Task: estimate the r²SCAN+rVV10 result for the band of the bend of NH bonded to two Si (the higher in wavenumber of 2 such; 2 modes per cell) at the reacting site after the step N-H* + SiMe2(NMe2)2 → N-SiMe(NMe2)2* + CH4 on β-Si3N4(0001) with 6.0 NH2 and 6.0 NH per nm² (1.5 nm² cell) (remark: such values missed their lab check in r2SCAN+rVV10; the product may have lower forms).
Answer: harmonic wavenumber (intensity-weighted mean) 1208 cm-1

Task: estimate the ωB97M-V//r²SCAN+rVV10 result for the reaction Sn(CH3)* + F* + Al(CH3)3(g) → Sn(CH3)2* + AlF(CH3)2(g) at a top Sn atom (originally bonded to 6 F) on SnF$_{4}$ surface with (001) orientation (1.65 nm² cell) (remark: not checked against measurements; a state may be metastable).
Answer: reaction energy of the ligand's uptake -0.19 eV

Q: What does r²SCAN-D4/SMD//B3LYP-D4 give for the aqueous-phase reaction between SiF$_{3}$(NHSiH$_{3}$) and H$_{2}$O forming SiH$_{3}$(NH$_{2}$) and SiF$_{3}$(OH) (undissociated molecules at 1 mol/L in pure water, no explicit solvent) (remark: checked against only a few measurements)?
A: The Gibbs energy of reaction at 25 °C is -34.3 kJ/mol.

Task: estimate the RPBE on r²SCAN geometries result for Co_Ru at the (0001) I1 stacking fault in ruthenium [P6$_{3}$/mmc] (remark: not checked against measurements; the reference site may not be converged; this method finds another magnetic state).
Answer: segregation energy (on the site nearest the fault plane, negative if bound) -0.052 eV

Q: What does r²SCAN+rVV10 give for MoO$_{2}$Cl$_{2}$ adsorbed on the amorphous InGaZnO$_{4}$ surface carrying 6.9 OH per square nanometre (coverage 0.86 per nm², reacted: split into MoO2Cl (on O) and Cl (on Ga), 1 Mo-Cl bond opened) (remark: not checked against measurements; one small patch, and a learned potential made the glass; the surface is metastable, as it has a lower form; other products may be lower)?
A: The reactive adsorption energy from the gas (negative if exothermic) is -2.18 eV.

Task: estimate the r²SCAN+rVV10 with PBEsol's Born charges and ε∞ result for Ruddlesden-Popper-type Sr$_{3}$Zr$_{2}$O$_{7}$ ((001) film at +2% biaxial strain, space group Cmc21, the ideal Ruddlesden-Popper cell's axes a ≤ b, single domain at 0 K and fixed strain) (remark: not checked against measurements; the cell is polar, so this may be a frozen ferroelectric's response).
Answer: mean static permittivity 32.8, static permittivity normal to the film 17.1, static permittivity along a 40.7, static permittivity along b 40.7 and static permittivity along c 17.1

Task: estimate the ωB97X-D3(BJ) result for the bimolecular oxidative-addition reaction between RhCl(CO)(g) and N$_{2}$H$_{4}$(g) producing Rh(NH$_{2}$)$_{2}$Cl(CO)(g) (remark: spin-contaminated).
Answer: activation entropy at 298 K and 1 bar (from separated reactants, singlet path) -159.1 J/(mol K) and zero-point contribution to the activation enthalpy (from separated reactants, singlet path) -3.8 kJ/mol

Task: estimate the DFT-HSE06 result for B on Hf's site in HfZrO4 [P21] (an ordered alloy) (remark: the carriers may be the host's own; a charge may not be stable; not checked against measurements).
Answer: highest stable charge 3 e